Computed values

Crystal  Symmetry  System  Functional  Remark  Result
Ba3In2As4 (barium indium arsenide)  C2/m  -  DFT-LDA  -  theoretical energy of the lowest unoccupied state relative to the highest occupied state 0.000 eV
As10B23Hg2P10Sb5  P1  middle pair  r2SCAN+D3(BJ)  doubtful: the cell isn't fully relaxed  theoretical energy of the lowest unoccupied state relative to the highest occupied state 0.000 eV
HgZnSe2 (mercury zinc selenide)  P3m1  neutral Vac_Se (site 6 of 8), 48-atom cell  GGA-PBEsol  -  theoretical energy of the lowest unoccupied state relative to the highest occupied state 0.000 eV
Cd7Se5Te3Zn  P3m1  Bi_Se (site 3 of 5), 1 in 15  HSE  -  theoretical energy of the lowest unoccupied state relative to the highest occupied state 0.000 eV
In7NP6  Cm  S substituting for P (site 3 of 3), 1 in 12  r²SCAN  -  theoretical energy of the lowest unoccupied state relative to the highest occupied state 0.000 eV
CdSe2Te2Zn3  Pmm2  neutral Vac_Cd, 32-atom cell  HSE  doubtful: the k-points may have missed a band edge, or a crossing of bands  theoretical energy of the lowest unoccupied state relative to the highest occupied state 0.703 eV
Ga8N3P3Sb2  Pm  -  SCAN+rVV10  -  theoretical energy of the lowest unoccupied state relative to the highest occupied state 0.000 eV
Na3InCl6 (sodium indium chloride)  R3  Pb_Na (site 3 of 3), 1 in 9  DD-RSH-CAM  -  theoretical energy of the lowest unoccupied state relative to the highest occupied state 2.799 eV; total spin magnetic moment of the cell 1 Bohr magnetons; maximum site-projected spin moment 0.498 Bohr magnetons
rutile SnO2  P42/mnm  As substituting for O, 1 in 16  GGA-PBEsol  -  theoretical energy of the lowest unoccupied state relative to the highest occupied state 0.000 eV
Pb3Sn2S4Se  C2  -  LC-ωPBE  -  theoretical energy of the lowest unoccupied state relative to the highest occupied state 4.268 eV
O8SiSn3  Immm  Bi_Sn (site 1 of 2), 1 in 9  HSE  -  theoretical energy of the lowest unoccupied state relative to the highest occupied state 0.000 eV
trizinc divanadate  Cmce  Au_Zn (site 2 of 2), 1 in 6  r²SCAN  -  theoretical energy of the lowest unoccupied state relative to the highest occupied state 0.590 eV